According to rev-vdW-DF2, pyrrole adsorbed on bare Mo(110) (coverage 0.89 per nm², intact) has a shortest bond from adsorbate C to surface Mo of 2.20 Å.